{"formula": "Ag4 Se5 Sn2", "sg": "C2/m", "case": "bismuth substitutional on tin, substitution level 1/6", "xc": "PET-OMAD-S (machine-learned potential)", "substitutional energy [eV]": 0.1}
{"formula": "Fe4Al3", "sg": "I4/mmm", "case": "(101) surface, 8.7 Å film", "xc": "r2SCAN meta-GGA", "DOS within ~0.2 eV of EF [states/eV per atom]": 0.535, "spin polarization near EF [%]": -35.03, "highest spin moment of any atom [Bohr magnetons]": 3.011}
{"formula": "La5YIn6", "sg": "C2/m", "case": "neutral La vacancy (site 1 of 3), 24-atom cell", "xc": "optPBE-vdW", "DOS within ~0.4 eV of EF [states/eV per atom]": 0.881}
{"formula": "Co1 Nb3 Sb1", "sg": "P2₁/m", "xc": "r2SCAN meta-GGA", "elastic Debye temperature θD [K]": 352.4}
{"formula": "Ag2 Cu1 In4(001)", "sg": "C2/m", "case": "t_film = 5.4 Å", "xc": "GGA-PBEsol", "E_vac − EF [eV]": 4.3}
{"formula": "Cu1 Nb2 Zn3(10-10)", "sg": "P6₃/mmc", "case": "t_film = 13.0 Å", "xc": "BEEF-vdW", "E_vac − EF [eV]": 4.0}
{"formula": "Li2 Mn1 Sc1 Se4", "sg": "P2/m", "case": "bismuth substitutional on selenium (next to 3 Li, 2 Mn and 1 Sc), substitution level 1/16", "xc": "PBEsol+DMFT", "largest long-lived d-shell local moment in the paramagnetic state [Bohr magnetons]": 4.286, "largest equal-time local magnetic moment of any d shell [Bohr magnetons]": 4.351}
{"formula": "Ga2Ti2O7", "sg": "P21/c", "case": "(010) surface, 4.9 Å film", "xc": "r2SCAN meta-GGA", "ionisation energy [eV]": 7.3}